| Formula | Symmetry | System | Functional | Remark | Result |
|---|---|---|---|---|---|
| rutile GeO2 | P4_2/mnm, No. 136 | neutral point defect O_i, biaxially strained by -2% in the (001) plane, supercell of 24 atoms, germanium-rich | SCAN | doubtful: it includes the strain energy of another functional's geometry | E_form 6.46 eV |
| orthorhombic ZnSiN2 | Pna21 | - | BLYP | - | atomic volume 10.9 Å^3/atom |
| AuSbTe2(11-20) | R3m, No. 160 | 8.3 Å thick | PBE | - | E_vac − E_F 5.02 eV |
| Ti5Si3 | P63/mcm | Ge substituting for Si, 8.33% Ge | RPBE | - | average DOS within approximately ±0.4 eV of the Fermi level 0.682 states/eV per atom |
| Cu3Sn | P6_3/mmc, No. 194 | neutral point defect V_Cu, supercell size: 24 atoms | LDA | - | average DOS within approximately ±0.4 eV of the Fermi level 0.284 states/eV per atom |
| ordered W0.5Mo0.5N | P3m1, No. 156 | - | PBE | - | a-axis lattice constant 5.744 Å; lattice constant c 5.721 Å |
| CrSn2 | P6222 | (0001) surface, 5.0 Å film | PBEsol | - | magnetization M 1.29 μB per atom |
| V | - | (110) film, about 11 Å thick | PBE | - | calculated VBM–CBM gap 0.00 eV |
| ordered Sr0.25Ca0.75O(010) | C2/m, No. 12 | 8.6 Å thick | PBEsol | - | calculated VBM–CBM gap 1.97 eV |
| InAg3 | I4/mmm | - | revPBE | - | average DOS within approximately ±0.4 eV of the Fermi level 0.311 states/eV per atom |
| Hf5N5O2 | C2/m, No. 12 | point defect Zr_Hf (next to 4 N and 2 O), substituted fraction x = 1/15 | r²SCAN | - | average DOS within approximately ±0.4 eV of the Fermi level 0.100 states/eV per atom |
| Cu2GaInO4 | P-3m1 | (11-20) surface, 7.8 Å film | SevenNet-l3i5 (machine-learned potential) | - | surface energy γ 0.66 J/m^2 |
| PbGeSSe(100) | Pmn2_1, No. 31 | 4.0 Å thick | PET-OMAD-S (machine-learned potential) | - | surface energy γ 0.27 J/m^2 |
| CdAl2SnSb4 | Cm | - | PET-MAD-S 1.6 (machine-learned potential) | - | E_f -0.16 eV atom⁻¹ |
| ordered Hf0.5Zr0.5O2 | P2_1, No. 4 | - | LDA | doubtful | harmonic average of the effective mass of holes over crystal directions 2.857 mₑ |
| InSb3SeTe5 | Pm, No. 6 | atomically thin sheet, 1 layer thick | optB88-vdW | doubtful | IP 5.14 eV |
| VOCl | Pmmn, No. 59 | atomically thin sheet, 1 layer thick | LDA+U | - | electron affinity χ 5.20 eV |
| HfTiO4 | C2/m | (001) surface, 7.2 Å film | PBEsol | - | average nearest-neighbor distance 1.916 Å; slab thickness between the outermost nuclei 7.119 Å; shortest interatomic distance d_min 1.844 Å |
| CdZnSSe | P3m1, No. 156 | neutral point defect V_Se, 36-atom simulation cell, with respect to the elemental phases | rSCAN | doubtful: it includes the strain energy of another functional's geometry | E_form 3.59 eV |
| InSbSe3 | R3m | sheet, 1 layer | PBE+D4 | doubtful | electron affinity χ 4.52 eV |
| ordered Hf0.8Ti0.2N | I4/mmm, No. 139 | neutral point defect V_N (next to 6 Hf), 50-atom simulation cell, with respect to the elemental phases | PBEsol | doubtful | E_form 3.36 eV |
| AlN | Fm-3m | (001) surface, 14.2 Å film | LDA | doubtful: it includes the strain energy of another functional's geometry | surface energy γ 1.71 J/m^2 |
| K3TaO8 | I-42m | neutral O vacancy (5-fold site), 24-atom cell, from the pure elements | r²SCAN | - | E_form -0.05 eV |
| TiWCP | R3m, No. 160 | point defect Cl_P, substituted fraction x = 1/7 | PBEsol | - | average DOS within approximately ±0.4 eV of the Fermi level 0.473 states/eV per atom |